1. In₄IrLa (space group Pmma, no. 51): r2SCAN magnetization M 0.00 μB per atom
2. K2Ag4In3 (space group C2/m): r2SCAN magnetization M 0.00 μB per atom